Task: estimate the PBEsol result for the (11-20) face of Hf<sub>3</sub>N<sub>4</sub> [R-3m] (6.8 Å film).
Answer: E<sub>vac</sub> − E<sub>CBM</sub> 2.5 eV